Calculated properties

* MoB2S4 [#160]: r2SCAN+rVV10 B_0 58 GPa
* NiCo6Fe [#225]: DFT-r2SCAN B_0 206 GPa
* ordered Sr0.125Ca0.875SbS2F [#1]: r2SCAN+rVV10 B_0 33 GPa
* In2CuNaTe4 [#121]: DFT-r2SCAN B_0 36 GPa
* ordered Hf0.5Zr0.5 [#166]: r2SCAN+D4 B_0 97 GPa
* IrVSi [#216]: DFT-r2SCAN B_0 219 GPa
* Be3Au4 [#123]: DFT-r2SCAN B_0 159 GPa
* rutile magnesium fluoride [#136]: r2SCAN+rVV10 B_0 108 GPa [measured: bulk modulus 99.63 GPa (rutile, single crystal, 298 K, isothermal, Hill average from single-crystal constants, ultrasonic pulse)]
* Lu5Zr2TiN8 [C2/m]: DFT-PBEsol B_0 219 GPa
* FeO2 [P42/mnm]: DFT-r2SCAN B_0 139 GPa
* Tl2InAlTe4 [P4/nbm]: r2SCAN+rVV10 B_0 28 GPa
* Lu2PtB3C3Bi [#146]: DFT-r2SCAN B_0 119 GPa
* ordered CdSn0.5Si0.5As2 [#82]: r2SCAN+rVV10 B_0 64 GPa
* FeAl3 (iron trialuminide) [#136]: DFT-r2SCAN B_0 121 GPa
* ordered Ba0.5Sr1.5ScGaO5 [#4]: DFT-r2SCAN B_0 119 GPa
* Ti2Sn6Ge2O5 [P21]: DFT-r2SCAN B_0 54 GPa
* Ag2Mg5Sb4 [#111]: DFT-r2SCAN B_0 46 GPa
* AlZn5Cu4 [#83]: DFT-r2SCAN B_0 128 GPa
* MoNbF8 [#65]: r2SCAN+U+rVV10 B_0 67 GPa
* Li8Ag4BiSb3 [P-43m]: r2SCAN+rVV10 B_0 51 GPa
* Y2W3O12 [Pba2]: DFT-r2SCAN B_0 48 GPa
* BiIn3Te2 [I4/mmm]: r2SCAN+rVV10 B_0 49 GPa
* BiYCs3Sb [#47]: DFT-r2SCAN B_0 11 GPa
* V2NiAg2O7 [#15]: r2SCAN+U B_0 64 GPa